Calculated properties

gaseous IrOI, name: iodooxoiridium; G0W0@ωB97X-D3(BJ)//ωB97X-D3(BJ) (remark: not checked against measurements; a ground state's spin is unsure; spin-contaminated); ionization energy of occupied level 7, counted from the highest, degenerate levels grouped: 14.8 eV; ionization energy of occupied level 8, counted from the highest, degenerate levels grouped: 15.6 eV; ionization energy of occupied level 9, counted from the highest, degenerate levels grouped: 21.8 eV; ionization energy of occupied level 10, counted from the highest, degenerate levels grouped: 29.8 eV
gaseous Ti(NMe2)3(OSiH3), name: tris(dimethylamido)(siloxo)titanium; G0W0@ωB97X-D3(BJ)//ωB97X-D3(BJ) (remark: not checked against measurements); ionization energy of occupied level 7, counted from the highest, degenerate levels grouped: 13.1 eV; ionization energy of occupied level 8, counted from the highest, degenerate levels grouped: 13.8 eV; ionization energy of occupied level 9, counted from the highest, degenerate levels grouped: 13.8 eV; ionization energy of occupied level 10, counted from the highest, degenerate levels grouped: 14.9 eV; ionization energy of occupied level 11, counted from the highest, degenerate levels grouped: 15.4 eV; ionization energy of occupied level 12, counted from the highest, degenerate levels grouped: 15.8 eV
gaseous SeMe(NEt2), name: (diethylamido)(methyl)selenium; G0W0@ωB97X-D3(BJ)//ωB97X-D3(BJ); ionization energy of occupied level 7, counted from the highest, degenerate levels grouped: 13.1 eV; ionization energy of occupied level 8, counted from the highest, degenerate levels grouped: 14.0 eV; ionization energy of occupied level 9, counted from the highest, degenerate levels grouped: 14.5 eV; ionization energy of occupied level 10, counted from the highest, degenerate levels grouped: 14.6 eV; ionization energy of occupied level 11, counted from the highest, degenerate levels grouped: 15.3 eV; ionization energy of occupied level 12, counted from the highest, degenerate levels grouped: 16.0 eV
gaseous BMe(NMe2), name: (dimethylamido)(methyl)boron; G0W0@ωB97X-D3(BJ)//ωB97X-D3(BJ) (remark: not checked against measurements); ionization energy of occupied level 7, counted from the highest, degenerate levels grouped: 14.1 eV; ionization energy of occupied level 8, counted from the highest, degenerate levels grouped: 14.1 eV; ionization energy of occupied level 9, counted from the highest, degenerate levels grouped: 14.4 eV; ionization energy of occupied level 10, counted from the highest, degenerate levels grouped: 15.7 eV; ionization energy of occupied level 11, counted from the highest, degenerate levels grouped: 16.0 eV; ionization energy of occupied level 12, counted from the highest, degenerate levels grouped: 17.1 eV